Computed values

According to r2SCAN+rVV10, C₂₆H₃₆B₁₀O₈ (P1̄) has a calculated min. direct gap of 3.77 eV.

At the DFT-HSE06 level, the silver magnesium aluminum fluoride AgMgAlF₆ (P3̄1c) shows a calculated min. direct gap of 5.14 eV and a calculated energy gap including spin-orbit interaction of 5.05 eV.